* beta-Si3N4 [P63/m], Hf on Si's site next to P on Si's site, charge -1, C1 but nearly Cs symmetry: PBEsol at r²SCAN's lattice (remark: the structure may be metastable in r2SCAN) defect bond length d_P-N (shortest) 1.626 angstrom